{"formula": "1T-platinum disulphide", "xc": "HSE", "calculated largest spacing between adjacent energy levels near the Fermi level [eV]": 1.201, "calculated E_LUMO − E_HOMO [eV]": 1.201, "experiment": "band gap 0.95 eV (layer-type structure)"}